Calculated properties

Calculations on an H atom (neighbours In at 1.98 Å (which has 4 O), In at 2.01 Å (5 O); nearest O at 2.68 and 2.70 Å) at an O vacancy holding one H (charge +1; as H on metal; the missing O was bonded to 2 In, 1 Ga and 1 Zn; nearest metals In at 2.0 Å, In at 2.1 Å, Ga at 2.7 Å, Zn at 2.9 Å and Zn at 3.0 Å) in amorphous indium gallium zinc oxide with an atomic ratio of In:Ga:Zn = 3:2:1 with r2SCAN meta-GGA (remark: such values missed their lab check, which had only other elements; a learned potential made the glass) yield a NQCC C_Q for ²H of 0.039 MHz and a quadrupolar asymmetry parameter ηQ of 0.32.
Calculations on an H atom (of a hydroxyl; nearest O at 0.980 and 1.89 Å; its O has Ga at 1.92 Å (which has 4 O), Zn at 1.98 Å (4 O)) at interstitial H (charge -1; as a hydroxyl; nearest metals Zn at 2.4 Å, Ga at 2.4 Å, Ga at 2.6 Å, Ga at 2.8 Å and Zn at 3.1 Å) in amorphous In-Ga-Zn oxide (In:Ga:Zn = 1:3:6) with LAK on r2SCAN geometries (remark: such values missed their lab check, which had only other elements; a learned potential made the glass; metals trap two of the electrons, and in HSE06 such forms are almost never as stable as charge +1) yield a NQCC C_Q for ²H of 0.246 MHz and a quadrupolar asymmetry parameter ηQ of 0.07.
Calculations on an H atom (neighbours Zn at 1.75 Å (which has 3 O), Zn at 1.94 Å (4 O), Zn at 2.05 Å (4 O); nearest O at 2.58 and 2.76 Å) at an O vacancy holding one H (charge -1; as H on metal; the missing O was bonded to 1 In and 3 Zn; nearest metals Zn at 1.7 Å, Zn at 1.9 Å, In at 2.0 Å, Zn at 2.1 Å and Zn at 3.3 Å) in amorphous indium gallium zinc oxide with an atomic ratio of In:Ga:Zn = 3:1:2 with HSE06 on r2SCAN geometries (remark: such values missed their lab check, which had only other elements; a learned potential made the glass; it may ionize in a larger cell; metals trap two of the electrons, and in HSE06 such forms are almost never as stable as charge +1) yield a NQCC C_Q for ²H of 0.045 MHz and a quadrupolar asymmetry parameter ηQ of 0.51.
Calculations on an H atom (neighbours Ga at 1.57 Å (which has 3 O); nearest O at 2.52 and 2.53 Å) at interstitial H (charge -1; as H on metal; nearest metals Ga at 1.6 Å, In at 2.5 Å, In at 2.8 Å, In at 3.0 Å and Ga at 3.2 Å) in amorphous In-Ga oxide (In:Ga = 2:1) with r2SCAN meta-GGA (remark: such values missed their lab check, which had only other elements; a learned potential made the glass; usually not the lowest form at this charge) yield a NQCC C_Q for ²H of 0.070 MHz and a quadrupolar asymmetry parameter ηQ of 0.12.